formula  case  theory  remark  lg K for complex formation at 25 °C  ΔG°_rxn(25 °C) [kJ/mol]
binding of the C$_5$H$_7$O$_2$⁻ anion to [Mg(H$_2$O)$_6$]²⁺ yielding [Mg(C$_5$H$_7$O$_2$)(H$_2$O)$_4$]⁺ + 2 H$_2$O in water  ligand, in any protonation state: acetylacetonate  ωB97M-V/SMD//B3LYP-D4 with no outer waters  this method missed its lab check; the method's mean absolute error on like measurements is 8.1 log units  12.5  -71.2